[PBEsol] ordered Ga0.5Al1.5NAs (space group R3m): lattice constant a = 3.480 Å, lattice constant c = 36.26 Å
[PBE] YZnAsO (space group P4/nmm), (100) surface, 5.9 Å film: surface energy = 0.94 J/m²